compound, symmetry, functional, cell volume per atom [Å3/atom]
LaCuAl3 intermetallic, I4mm, PBEsol, 19